DFT results

C12H16CdN2Se8 [C2/m] / r²SCAN+D3(BJ) / conduction-band effective mass: 1.32 m0
BaCdH4F8 [F222] / r2SCAN / conduction-band effective mass: 0.62 m0
Rb3Nb2S11 [C2/c] / PBEsol (remark: doubtful: the k-points may have missed a band edge, or a crossing of bands) / conduction-band effective mass: 4.12 m0
ordered In0.5Al0.5Se [I-42d] / mBJ+SOC / conduction-band effective mass: 0.41 m0
Sc3GaAl2N6 [Cm], under uniaxial strain of +1.6% in the [001] direction / r2SCAN / conduction-band effective mass: 0.81 m0
OsP4 [C2221] / r²SCAN+rVV10 / conduction-band effective mass: 0.34 m0
C14H8O2 [P21/c] / mBEEF (remark: doubtful) / conduction-band effective mass: 2.81 m0
C12H10Cl2ZnN2O4 [P-1], under uniaxial strain of +1.5% in the [100] direction / rVV10 / conduction-band effective mass: 3.05 m0
PtZrSnSe6 [P-31c] / r²SCAN+rVV10 / conduction-band effective mass: 0.77 m0
Tl2TeCl4I2 [I4/m] / PBEsol / conduction-band effective mass: 0.69 m0
HgAs2 [Pna21], using the ZnAs2 cell parameters / HSE06 / conduction-band effective mass: 0.13 m0
AsGaO3 [P4mm] / MS2 / conduction-band effective mass: 0.31 m0